BiInSe3 in R3m; r2SCAN+rVV10; energy above the hull (EAH) 4 meV/atom; cohesive energy 3.21 eV atom⁻¹; mass density 6.85 g/cm^3; energy of formation including the spin-orbit interaction -0.501 eV atom⁻¹
Ba2BiTaO6 in C2/m, Sn on Bi's site, in the growth that favours it most; r2SCAN with HSE06 band edges (remark: The perfect crystal gains by a distortion that a defect or a carrier set off in another calculation, so it is probably unstable at 0 K, and these numbers are for the undistorted form); ΔEf(q = +1) with the Fermi energy at the VBM -1.24 eV; ΔEf(q = -1) with the Fermi energy at the VBM 3.86 eV
tetragonal Ag₂BaSiSe₄ (001) in I-42m, terminated by half a layer of Ag over 2 Se; r2SCAN+rVV10; displacement of surface silver atoms away from the middle of the slab -0.94 Å
Bi3B5O12 in Pnma, Si on B's site, site 4c at 0.2 0.25 0.99, in the growth that favours it most; r2SCAN+rVV10 with HSE06 band edges; ΔEf(q = +1) with the Fermi energy at the VBM -2.02 eV; ΔEf(q = 0) with the Fermi energy at the VBM 1.68 eV; ΔEf(q = -1) with the Fermi energy at the VBM 5.82 eV